Computed values

compound	case	method	remark	segregation energy relative to a substitutional site in bulk Ru (negative = favorable segregation) [eV]
Cu-doped Σ7 (0001) twist grain boundary in hcp Ru	replacing Ru at the most open boundary site, coverage of one solute atom per 1.33 nm²	r2SCAN	this method missed its lab check	-0.58